First-principles data

| compound | case | method | remark | ΔE of reaction with adsorbates at infinite separation [eV] |
|---|---|---|---|---|
| H2* → 2 H* on Cp-precovered Ru(0001) (1.3 Cp/nm²) | A = 1.59 nm² | optB88-vdW//rev-vdW-DF2 | not checked against measurements | -0.70 |